r²SCAN run on Si2WZr2 in P4/mbm, tetragonal finished: mean energy of a set of vacancies = 2.87 eV
r²SCAN run on Ru7TaTi6 in R-3, rhombohedral finished: mean energy of a set of vacancies = 1.94 eV